Calculated properties

Formula	Space group	Method	Volume per atom [Å3/atom]
Ag2As2O12SiThZn2	I4_1/acd	r2SCAN meta-GGA	12.2
Na3Sc2Se3	R-3m	r2SCAN meta-GGA	26.9
ZnWN2 (zinc tungsten nitride)	P6_3mc	HSE06 hybrid DFT	10.5
C6In4Te5	R3m	r²SCAN+rVV10	24.8
CsLiBe2I3BrCl2	P1	r²SCAN+rVV10	30.7
Gd2CoOsB4 (gadolinium cobalt osmium boride)	P2_1/m	r2SCAN meta-GGA	12.3
Nb5BeSi2 (niobium beryllium silicide)	I4/mcm	r2SCAN meta-GGA	15.8
As4Hf2KTe8Zr6	P-3m1	r2SCAN meta-GGA	30.7